First-principles data

With r2SCAN ΔSCF, we obtain for Al on Zn's site next to a vacancy of Zn in InGaZnO4 (P2/m) (Ga and Zn ordered in rows, charge -1, atom: O with 1 Al at 1.82 Å and 2 Ga at 1.93 to 1.94 Å, 1.8 Å from the defect) (remark: such values missed their lab check) a core-level O 1s binding-energy shift (relative to the same site in the perfect crystal) of -0.34 eV, a core-level O 1s binding-energy shift (relative to the mean over O's sites in the perfect crystal) of -0.07 eV, an initial-state part of the O 1s shift (relative to the same site in the perfect crystal) of -0.61 eV and a final-state (screening) part of the O 1s shift (relative to the same site in the perfect crystal) of 0.27 eV.